Compound  Space group  Case  Theory  Remark  Result
MgCdTe2  P-4m2  Cd on Te's site  HSE06  further charges may be stable  transition level above valence band (+2/0) 1.36 eV; transition level below conduction band (+2/0) 1.01 eV
wurtzite gallium nitride  -  Mn$_\text{Ga}$–H$_\text{i}$  r2SCAN  at or just beyond a band edge in HSE06  transition level above valence band (0/-1) 2.35 eV
β-silicon nitride  P6$_{3}$/m  C$_\text{Si}$–H$_\text{i}$  PBE0  -  transition level above valence band (+1/-1) 3.26 eV; transition level above valence band (-1/-3) 4.93 eV
cubic HgMg$_{3}$S$_{4}$  P$\bar{4}$3m  point defect N$_\text{S}$  r2SCAN with HSE06 band edges  -  transition level above valence band (+3/+1) 0.60 eV; transition level below conduction band (+3/+1) 2.38 eV; transition level above valence band (+1/-1) 0.96 eV; transition level below conduction band (+1/-1) 2.02 eV
orthorhombic ZrO$_{2}$ (zirconia)  Pca2$_{1}$  point defect Mo$_\text{Zr}$  r2SCAN with HSE06 band edges  -  transition level above valence band (-1/-2) 4.94 eV; transition level below conduction band (-1/-2) 0.55 eV; transition level above valence band (-2/-3) 5.03 eV; transition level below conduction band (-2/-3) 0.47 eV; transition level above valence band (-3/-4) 5.21 eV; transition level below conduction band (-3/-4) 0.29 eV
tetragonal AlGaBaTe$_{4}$  P4/nbm  point defect La$_\text{Ba}$  r2SCAN+rVV10 with HSE06 band edges  -  transition level above valence band (+1/0) 1.63 eV; transition level below conduction band (+1/0) 0.04 eV
zinc-blende cadmium telluride  F$\bar{4}$3m  P$_\text{Te}$–V$_\text{Cd}$  r2SCAN  P_Te–v_Cd(+3) can rearrange into a lower defect; the host may rearrange around P_Te–v_Cd(+1); P_Te–v_Cd can rearrange into a lower defect  transition level above valence band (+3/+1) 0.13 eV
tetragonal In$_{2}$TeSe$_{4}$  I4/m  point defect Br$_\text{Se}$  r2SCAN+rVV10 with HSE06 band edges  -  transition level above valence band (+1/-1) 1.40 eV; transition level below conduction band (+1/-1) 0.66 eV